First-principles data

Q: What does r2SCAN+D3(BJ) give for ReLi₂Cl₆ (space group R3̄)?
A: The magnetic moment per atom is 0.33 μB per atom.

Task: estimate the HSEsol+SOC result for Zn₃Ta (space group P4/mmm).
Answer: mean atomic volume 14.6 A^3/atom

Q: What does OFR2 give for AgBa₂LiP₂ (space group P6̄m2)?
A: The E_form is -0.93 eV/atom.

Q: What does r²SCAN give for L12 FePt3 (space group Pm-3m) (-1.6% biaxial strain in the (001) plane) (remark: not the ground state)?
A: The crystallographic density Dx is 18.32 g/cm^3, the average nearest-neighbor distance is 2.706 Å, the d_min(Pt–first shell) is 2.706 Å, the first-shell Pt bond distance (max.) is 2.756 Å and the perpendicular strain ε⊥ along the (001) normal is 1.995 %.
In experiments on unstrained FePt3 (isoferroplatinum, Pm-3m), the density is 18.41 g/cm³ (calculated from X-ray cell).

Q: What does SevenNet-l3i5 (machine-learned potential) give for CuLaSeTe (space group R3̄m)?
A: The mean atomic volume is 27.5 A^3/atom.

Q: What does r2SCAN+D3(BJ) give for Ba2TaO4 (space group I4/mmm) (at 4 GPa)?
A: The theoretical E_gap is 0.00 eV.

Task: estimate the PBEsol result for LuKO₂ (space group P6₃/mmc).
Answer: harmonic average of the effective mass of holes over crystal directions 1.215 m_e, arithmetic mean of the Voigt and Reuss shear moduli 56.45 GPa, Young's modulus (Voigt–Reuss–Hill average) 141.0 GPa, single-crystal elastic constant C11 212.3 GPa and single-crystal elastic constant C12 57.79 GPa

Q: What does vdW-DF-cx give for In₂SrP₂ (space group R3̄m) (on the lattice of CaIn2P2)?
A: The theoretical E_gap is 0.41 eV.

Task: estimate the mBEEF result for Sc₂LaNS₂ (space group P3̄m1).
Answer: E_form -1.96 eV/atom

Task: estimate the PET-OMat-S (machine-learned potential) result for Pt₂IrTi (space group P4/mmm).
Answer: E_form -0.81 eV/atom

Q: What does HSE12 give for Al₂Ga₂ScN₅ (space group R3m) (-1% biaxial strain in the (0001) plane)?
A: The theoretical E_gap is 4.28 eV.

Q: What does r²SCAN give for Al₃InP₃As (space group Amm2)?
A: The theoretical E_gap is 1.68 eV.

Task: estimate the r2SCAN+rVV10 result for AgCoHf₄ (space group P4/mmm).
Answer: mean atomic volume 18.9 A^3/atom

Q: What does r²SCAN give for WNb (space group Cmmm) (at 5 GPa)?
A: The mean density of states in a window of roughly ±0.2 eV centred on EF is 0.620 states/eV per atom, the ⟨vF⟩ is 7.535 10⁵ m/s, the isotropically averaged Drude plasma energy is 8.237 eV and the direction-averaged ρλ is 6.719 10⁻¹⁶ Ω m².

Q: What does PBEsol give for Pt2AlGe (space group Pmc21)?
A: The crystallographic density Dx is 12.89 g/cm^3, the average nearest-neighbor distance is 2.498 Å, the a-axis lattice constant is 3.662 Å, the b is 6.177 Å, the unit cell dimension c is 5.579 Å and the average distance d_avg from Ge to the 6 nearest atoms is 2.563 Å.

Task: estimate the HSE12 result for CdSn₄SeTe₄ (space group R3m).
Answer: CBM effective mass 0.15 m_e